## (-111)-oriented monoclinic HfO2 with a hydroxylated surface holding 2.3 terminal OH, 2.3 bridged OH and 2.3 H2O per square nanometre, surface Hf atom (bonded to 6 O, and to Cl of the adsorbate; 2.0 Å below the adsorbate-free surface's top heavy atom) beside intact adsorbed HfCl4, areal coverage of 0.76 per square nanometer
PBEsol ΔSCF on r2SCAN+rVV10 geometries results
remark: its lab check passed, but had no case like this; its calibration, in a metal, may not carry over; a bond of the surface opens; less sure for a transition metal in a compound
core-level Hf 4f7/2 binding energy (from the vacuum level of the adsorbate-free surface, calibrated to one measured line): 20.81 eV